normal spinel MgIn₂S₄, vacancy on the sulfur sublattice (V_S)
functional: r2SCAN with HSE06 band edges
remark: further charges may be stable
(+2/0) thermodynamic transition level above the valence band edge: 1.97 eV
(+2/0) thermodynamic transition level below the conduction band edge: 0.78 eV